Calculated properties

We ran GGA-PBEsol on Ni on Al's site in wurtzite AlN [P63mc] (charge -1, 2 unpaired electrons) (remark: from a small supercell, whose images affect the defect strongly) and found that its nearest-neighbor Ni–N distance (2 N atoms) is 1.98 Å, its Ni–N distance (3rd nearest N atom) is 1.99 Å and its separation between nickel and its 4th closest neighboring nitrogen atom is 2.01 Å.